When La on Hf's site next to Sn on Hf's site in monoclinic HfO2 in P21/c is calculated with r²SCAN, the metastable (−/2−) level relative to the valence band maximum is 4.30 eV and the metastable (2−/3−) level relative to the valence band maximum is 3.65 eV.
When C on O's site next to Nb on Zr's site in monoclinic ZrO2 in P21/c is calculated with HSE06, the metastable (4+/3+) level relative to the valence band maximum is 2.26 eV, the metastable (4+/3+) level's depth below the conduction band minimum is 2.95 eV, the metastable (3+/2+) level relative to the valence band maximum is 2.76 eV, the metastable (3+/2+) level's depth below the conduction band minimum is 2.45 eV, the metastable (2+/+) level relative to the valence band maximum is 2.74 eV and the metastable (2+/+) level's depth below the conduction band minimum is 2.46 eV.
We ran HSE06 on F on O's site next to a vacancy of Ti in anatase TiO2 in I41/amd (remark: the host may rearrange around F_O–v_Ti(0)) and found that its metastable (0/−) level relative to the valence band maximum is 1.92 eV and its metastable (0/−) level's depth below the conduction band minimum is 1.72 eV.
When the hafnium–vacancy complex (Hf_Si–V_Si) in α-quartz silica is calculated with HSE06 (remark: Hf_Si–v_Si can rearrange into a lower defect), the metastable (2−/3−) level relative to the valence band maximum is 5.97 eV and the metastable (2−/3−) level's depth below the conduction band minimum is 1.81 eV.
We ran HSE06 on C on Al's site next to Ti on Al's site in alpha-Al2O3 in R-3c and found that its metastable (2+/+) level relative to the valence band maximum is 4.38 eV and its metastable (2+/+) level's depth below the conduction band minimum is 3.72 eV.
We ran PBE0 on the phosphorus–vacancy complex (P_Si–V_O) in zirconium silicate in I41/amd, no. 141 and found that its metastable (−/2−) level relative to the valence band maximum is 6.07 eV and its metastable (2−/3−) level relative to the valence band maximum is 6.04 eV.
When the carbon–fluorine complex (C_Si–F_C) in 4H-silicon carbide is calculated with HSE06, the metastable (2−/3−) level relative to the valence band maximum is 3.08 eV and the metastable (2−/3−) level's depth below the conduction band minimum is 0.06 eV.
We ran r²SCAN on the vacancy–fluorine complex (V_In–F_i) in bixbyite indium oxide (remark: v_In–F_i(-2) can rearrange into a lower defect; the host may rearrange around v_In–F_i(-2); v_In–F_i can rearrange into a lower defect) and found that its metastable (−/2−) level relative to the valence band maximum is 0.91 eV.
We ran HSE06 on In on Sn's site next to a vacancy of O in alpha-SnO in P4/nmm and found that its metastable (+/0) level relative to the valence band maximum is 0.57 eV, its metastable (+/0) level's depth below the conduction band minimum is 0.04 eV, its metastable (0/−) level relative to the valence band maximum is 0.48 eV and its metastable (0/−) level's depth below the conduction band minimum is 0.13 eV.
We ran r²SCAN on the silicon–vacancy complex (Si_Hf–V_Zr) in HZO in Pc, no. 7 (an ordered alloy) (remark: the host may rearrange around Si_Hf–v_Zr(-1); Si_Hf–v_Zr can rearrange into a lower defect) and found that its metastable (−/2−) level relative to the valence band maximum is 1.29 eV.
We ran HSE06 on F on O's site next to interstitial O in β-Ga2O3 in C2/m (remark: the host may rearrange around F_O–O_i(+1); F_O–O_i(0) has rearranged away from the named sites) and found that its metastable (+/0) level relative to the valence band maximum is 2.49 eV and its metastable (+/0) level's depth below the conduction band minimum is 1.70 eV.
When C on Si's site next to Ge on Si's site in beta-Si3N4 in P63/m is calculated with r²SCAN (remark: the host may rearrange around C_Si–Ge_Si(-4); some electrons of C_Si–Ge_Si(-4) may be the host's own; C_Si–Ge_Si(-4) may not be converged), the metastable (3−/4−) level relative to the valence band maximum is 4.14 eV.
We ran HSE06 on Sc on Ga's site next to interstitial Ga in wurtzite GaN in P63mc (remark: Sc_Ga–Ga_i(+1) has rearranged away from the named sites) and found that its metastable (2+/+) level relative to the valence band maximum is 2.38 eV and its metastable (2+/+) level's depth below the conduction band minimum is 0.82 eV.
When the vacancy–hydrogen complex (V_N–H_i) in wurtzite aluminum nitride is calculated with HSE06 (remark: the atom fills the vacancy), the metastable (2+/+) level relative to the valence band maximum is 3.45 eV and the metastable (2+/+) level's depth below the conduction band minimum is 2.15 eV.
When a vacancy of Te next to interstitial H in ZnTe in F-43m is calculated with HSE06 (remark: the host may rearrange around v_Te–H_i(-1); v_Te–H_i can rearrange into a lower defect), the metastable (0/−) level relative to the valence band maximum is 0.90 eV and the metastable (0/−) level's depth below the conduction band minimum is 1.34 eV.
When a vacancy on the indium sublattice in IGZO in P2/m, no. 10 (an ordered alloy) is calculated with r²SCAN (remark: the host may rearrange around v_In(0)), the metastable (0/−) level relative to the valence band maximum is 0.08 eV.